First-principles data

## freestanding (010)-oriented monoclinic ZrO2 (P21/c) thin film with a thickness of 6 cation layers, with 2 × (O replaced by 2 F) on each face per 27 Å² cell
r2SCAN on r2SCAN+rVV10 geometries results
remark: not checked against measurements
E_surf (mean of both faces, relative to the crystal and free HF and H2O at 0 K): -1.2 J/m2
energy measured from bulk monoclinic (P21/c) and reservoirs of free HF and H2O at 0 K: -337.6 meV per cation
E_sub per substitution of 2 F for one O on the pristine slab, using HF and producing H2O (negative when energetically favoured): -2.173 eV
absolute electrostatic potential energy difference between the vacuum regions on either side of the slab: 0.00 eV